Compound  Case  Theory  Remark  Harmonic vibrational frequency of the band's lowest mode [1/cm]  Highest harmonic frequency in the band [1/cm]
(101) surface of α-cristobalite SiO₂ with 4.9 Q³ silanols/nm²  band of the umbrella of CH3 bonded to Si (3 modes per cell) at the reacting site before the step O-SiMe3* + GaMe3 → O-GaMe2* + SiMe4 (earlier: SiMe3(NMe2) binds at O-H and loses NMe2 as HNMe2), 1.6 nm² cell  r2SCAN+rVV10  such values missed their lab check in r2SCAN+rVV10  1268  1279